Computed values

At the N12 level, AuSr<sub>2</sub>P in R3m (at the lattice parameters of Ba<sub>2</sub>AuP) shows a bulk modulus of 15 GPa.